We ran ωB97X-D3(BJ) on the transition structure for the gas-phase insertion reaction between NiCl2 and SiF2 to give Ni(SiClF2)Cl (reaction path with spin multiplicity 3, step 2 of 2) and found that its Ni–Cl separation for the bond that undergoes scission in the reaction is 2.91 angstrom, its Ni-Cl Mayer bond order (bond broken by the reaction) is 0.17, its d(Ni–Si) for the bond formed by the reaction is 2.27 angstrom, its Mayer bond order for the nickel–silicon bond established in the course of the reaction is 0.94, its d(Si–Cl) for the bond formed by the reaction is 2.09 angstrom and its Mayer bond order for the silicon–chlorine bond established in the course of the reaction is 1.05.
We ran ωB97X-D3(BJ) on the gas-phase insertion Ni(tmeda)Cl2 + SiF2 → Ni(SiClF2)(tmeda)Cl (tmeda: tetramethylethylenediamine) and found that its interatomic distance of the former Ni–Cl bond in the product is 3.52 angstrom, its Mayer bond order (MBO) of the cleaved Ni–Cl bond in the product is 0.03, its interatomic distance R(Ni-Si) of the newly created bond in the product is 2.19 angstrom, its Mayer bond order of the new Ni-Si bond in the product is 0.97, its interatomic distance R(Si-Cl) of the newly created bond in the product is 2.07 angstrom and its Mayer bond order of the new Si-Cl bond in the product is 1.10.